NiN2O6 (Pa-3), Si_N, 1-in-8 replacement | DFT (PBE) | net spin magnetization integrated over the cell: 6.998 Bohr magnetons | maximum site-projected spin moment: 1.576 Bohr magnetons
BiSb3Se2Te4, 2D sheet | HSE06@PBE | electron affinity: 4.28 eV
Mn2CoNiP2 (P21/m), (010) surface, 6.8 Å film | revPBE | work function Φ: 4.25 eV
InAlP2 (Pmc2_1) | PET-OMat-S+D3(BJ) (machine-learned potential) | mean atomic volume: 22.7 Å^3/atom